DFT results

- PoSeS in P21/m: r²SCAN+rVV10 shifted to the HSE06 gap calculated onset above band gap 0.48 eV, onset of direct absorption at 10 per μm 1.89 eV, direct absorption at 589 nm 17 per μm, efficiency of an ideal solar cell 0.5 μm thick by direct absorption 20.8 %
- bismuth mercury indium sulfide (BiHgInS$_{4}$) in Imma: r²SCAN+rVV10 shifted to the HSE06 gap calculated onset above band gap 0.95 eV, onset of direct absorption at 10 per μm 2.47 eV, direct absorption at 589 nm 4.7 per μm, efficiency of an ideal solar cell 0.5 μm thick by direct absorption 11.1 %
- zinc scandium indium telluride (ZnScInTe$_{3}$) in P2$_{1}$/m: r²SCAN+rVV10 shifted to the HSE06 gap calculated onset above band gap 0.64 eV, onset of direct absorption at 10 per μm 2.08 eV, direct absorption at 589 nm 12 per μm, efficiency of an ideal solar cell 0.5 μm thick by direct absorption 15.1 %
- Cu2TcBr6 in R-3: r²SCAN+rVV10 shifted to the HSE06 gap calculated onset above band gap 0.07 eV, onset of direct absorption at 10 per μm 1.81 eV, direct absorption at 589 nm 43 per μm, efficiency of an ideal solar cell 0.5 μm thick by direct absorption 27.3 %
- Cs$_{4}$Mg$_{2}$PbSn intermetallic in Amm2: r²SCAN shifted to the HSE06 gap with spin–orbit coupling calculated onset above band gap 0.29 eV, onset of direct absorption at 10 per μm 1.30 eV, direct absorption at 589 nm 54 per μm, efficiency of an ideal solar cell 0.5 μm thick by direct absorption 11.9 %
- indium selenide (InSe) in Pnnm: r²SCAN+rVV10 shifted to the HSE06 gap calculated onset above band gap 0.69 eV, onset of direct absorption at 10 per μm 2.22 eV, direct absorption at 589 nm 7.9 per μm, efficiency of an ideal solar cell 0.5 μm thick by direct absorption 14.0 %
- barium nickel ruthenium oxide (BaNiRu$_{2}$O$_{8}$) in C2/m: r²SCAN+U shifted to the HSE06 gap calculated onset above band gap 0.33 eV, onset of direct absorption at 10 per μm 2.94 eV, direct absorption at 589 nm 0.00 per μm, efficiency of an ideal solar cell 0.5 μm thick by direct absorption 12.5 %
- Re2SCl8 in C2/m: r²SCAN+rVV10 shifted to the HSE06 gap calculated onset above band gap 0.27 eV, onset of direct absorption at 10 per μm 1.24 eV, direct absorption at 589 nm 0.22 per μm, efficiency of an ideal solar cell 0.5 μm thick by direct absorption 16.0 %
- Mn7(PO4)6 in P-1: r²SCAN+U shifted to the HSE06 gap calculated onset above band gap 0.24 eV, onset of direct absorption at 10 per μm 2.92 eV, direct absorption at 589 nm 2.5 per μm, efficiency of an ideal solar cell 0.5 μm thick by direct absorption 18.6 %
- copper bromide (CuBr$_{2}$) in C2/m: r²SCAN+rVV10 shifted to the HSE06 gap calculated onset above band gap 0.70 eV, onset of direct absorption at 10 per μm 2.31 eV, direct absorption at 589 nm 0.00 per μm, efficiency of an ideal solar cell 0.5 μm thick by direct absorption 10.9 %
- AtI in Cmcm: r²SCAN+rVV10 shifted to the HSE06 gap calculated onset above band gap 0.53 eV, onset of direct absorption at 10 per μm 2.46 eV, direct absorption at 589 nm 0.031 per μm, efficiency of an ideal solar cell 0.5 μm thick by direct absorption 12.8 %
- Hg$_{3}$AsS$_{4}$Br in P6$_{3}$mc: r²SCAN shifted to the HSE06 gap calculated onset above band gap 0.25 eV, onset of direct absorption at 10 per μm 3.00 eV, direct absorption at 589 nm 0.00 per μm, efficiency of an ideal solar cell 0.5 μm thick by direct absorption 9.2 %
- Sr6Sb3As in P21/c: r²SCAN+rVV10 shifted to the HSE06 gap calculated onset above band gap 0.18 eV, onset of direct absorption at 10 per μm 2.03 eV, direct absorption at 589 nm 15 per μm, efficiency of an ideal solar cell 0.5 μm thick by direct absorption 27.7 %
- sodium gallium iodide (NaGa$_{4}$I$_{5}$) in I4/m: r²SCAN+rVV10 shifted to the HSE06 gap calculated onset above band gap 0.03 eV, onset of direct absorption at 10 per μm 2.77 eV, direct absorption at 589 nm 0.00 per μm, efficiency of an ideal solar cell 0.5 μm thick by direct absorption 16.8 %
- indium plutonium bromide (InPu$_{2}$Br$_{6}$) in P$\bar{3}$1m: r²SCAN+rVV10 shifted to the HSE06 gap calculated onset above band gap 0.00 eV, onset of direct absorption at 10 per μm 0.64 eV, direct absorption at 589 nm 0.59 per μm, efficiency of an ideal solar cell 0.5 μm thick by direct absorption 8.1 %
- potassium samarium neptunium selenide (K$_{2}$Sm$_{2}$NpSe$_{6}$) in C2/m: r²SCAN+rVV10 shifted to the HSE06 gap (remark: 4f levels left out) calculated onset above band gap 0.18 eV, onset of direct absorption at 10 per μm 3.04 eV, direct absorption at 589 nm 0.00 per μm, efficiency of an ideal solar cell 0.5 μm thick by direct absorption 9.5 %
- LiTlBi2O6 in R3: r²SCAN shifted to the HSE06 gap calculated onset above band gap 0.25 eV, onset of direct absorption at 10 per μm 2.25 eV, direct absorption at 589 nm 5.1 per μm, efficiency of an ideal solar cell 0.5 μm thick by direct absorption 19.3 %
- potassium neptunium iodide (K$_{2}$NpI$_{6}$) in R$\bar{3}$: r²SCAN+rVV10 shifted to the HSE06 gap calculated onset above band gap 0.12 eV, onset of direct absorption at 10 per μm 2.70 eV, direct absorption at 589 nm 0.00 per μm, efficiency of an ideal solar cell 0.5 μm thick by direct absorption 12.5 %
- Rb$_{3}$Pb$_{2}$Br$_{5}$Cl$_{2}$ in I4/mmm: r²SCAN+rVV10 shifted to the HSE06 gap calculated onset above band gap 0.00 eV, onset of direct absorption at 10 per μm 3.22 eV, direct absorption at 589 nm 0.00 per μm, efficiency of an ideal solar cell 0.5 μm thick by direct absorption 9.9 %
- sodium chromium niobium selenide (Na$_{2}$Cr$_{3}$NbSe$_{8}$) in P2/m: r²SCAN shifted to the HSE06 gap calculated onset above band gap 0.03 eV, onset of direct absorption at 10 per μm 1.04 eV, direct absorption at 589 nm 17 per μm, efficiency of an ideal solar cell 0.5 μm thick by direct absorption 19.4 %
- RbIrTeO6 in P312: r²SCAN shifted to the HSE06 gap calculated onset above band gap 0.15 eV, onset of direct absorption at 10 per μm 1.81 eV, direct absorption at 589 nm 18 per μm, efficiency of an ideal solar cell 0.5 μm thick by direct absorption 20.4 %
- lithium cobalt sulfide (LiCoS$_{2}$) in P$\bar{3}$m1: r²SCAN shifted to the HSE06 gap calculated onset above band gap 0.73 eV, onset of direct absorption at 10 per μm 2.54 eV, direct absorption at 589 nm 0.00 per μm, efficiency of an ideal solar cell 0.5 μm thick by direct absorption 8.0 %
- K2Na2HgSb2 in R-3m: r²SCAN+rVV10 shifted to the HSE06 gap calculated onset above band gap 0.48 eV, onset of direct absorption at 10 per μm 2.50 eV, direct absorption at 589 nm 3.0 per μm, efficiency of an ideal solar cell 0.5 μm thick by direct absorption 20.9 %
- copper vanadium oxide (CuV$_{4}$O$_{11}$) in Cm: r²SCAN shifted to the HSE06 gap calculated onset above band gap 0.34 eV, onset of direct absorption at 10 per μm 3.61 eV, direct absorption at 589 nm 0.00 per μm, efficiency of an ideal solar cell 0.5 μm thick by direct absorption 5.6 %
- As$_{2}$Se$_{2}$S in R$\bar{3}$m: r²SCAN+rVV10 shifted to the HSE06 gap calculated onset above band gap 0.21 eV, onset of direct absorption at 10 per μm 1.39 eV, direct absorption at 589 nm 63 per μm, efficiency of an ideal solar cell 0.5 μm thick by direct absorption 24.7 %
- thorium americium oxide (Th$_{2}$AmO$_{6}$) in P$\bar{3}$m1: r²SCAN shifted to the HSE06 gap calculated onset above band gap 0.45 eV, onset of direct absorption at 10 per μm 3.69 eV, direct absorption at 589 nm 0.00 per μm, efficiency of an ideal solar cell 0.5 μm thick by direct absorption 5.5 %
- V$_{3}$SBr$_{6}$Cl in Cm: r²SCAN+U+rVV10 shifted to the HSE06 gap calculated onset above band gap 0.07 eV, onset of direct absorption at 10 per μm 2.66 eV, direct absorption at 589 nm 0.00 per μm, efficiency of an ideal solar cell 0.5 μm thick by direct absorption 18.8 %
- Tl2CePuS4 in P2/m: r²SCAN+rVV10 shifted to the HSE06 gap calculated onset above band gap 0.14 eV, onset of direct absorption at 10 per μm 4.36 eV, direct absorption at 589 nm 0.00 per μm, efficiency of an ideal solar cell 0.5 μm thick by direct absorption 5.6 %
- dysprosium aluminum carbide (DyAl$_{3}$C$_{3}$) in P6$_{3}$/mmc: r²SCAN shifted to the HSE06 gap (remark: 4f levels left out) calculated onset above band gap 1.15 eV, onset of direct absorption at 10 per μm 1.97 eV, direct absorption at 589 nm 14 per μm, efficiency of an ideal solar cell 0.5 μm thick by direct absorption 4.8 %
- K2Na2NpO4 in C2/m: r²SCAN shifted to the HSE06 gap calculated onset above band gap 0.47 eV, onset of direct absorption at 10 per μm 4.13 eV, direct absorption at 589 nm 0.57 per μm, efficiency of an ideal solar cell 0.5 μm thick by direct absorption 13.8 %
- Fe(CO$_{3}$)(SO$_{4}$) in P$\bar{1}$: r²SCAN+U+rVV10 shifted to the HSE06 gap calculated onset above band gap 0.01 eV, onset of direct absorption at 10 per μm 2.42 eV, direct absorption at 589 nm 0.00 per μm, efficiency of an ideal solar cell 0.5 μm thick by direct absorption 14.2 %
- potassium plutonium titanium oxide (KPuTiO$_{5}$) in C2/c: r²SCAN shifted to the HSE06 gap calculated onset above band gap 0.17 eV, onset of direct absorption at 10 per μm 3.38 eV, direct absorption at 589 nm 0.00 per μm, efficiency of an ideal solar cell 0.5 μm thick by direct absorption 8.6 %